First-principles data

orthorhombic Ag4Co (No. 72), +1.5% uniaxial strain along [100]
functional: rev-vdW-DF2
magnetization M: 0.31 Bohr magnetons per atom

orthorhombic Cr2CoB2 (No. 71)
functional: PET-OMat-S (machine-learned potential)
volume: 8.8 Å^3/atom

tetragonal TaAg8 (No. 139)
functional: PBEsol+SOC
near-Fermi-level density of states (DOS, window half-width ≈ 0.2 eV): 0.621 states/eV per atom

tetragonal Ir3Au5 (No. 123), on the lattice of Ir3Rh5
functional: WC
near-Fermi-level density of states (DOS, window half-width ≈ 0.2 eV): 1.061 states/eV per atom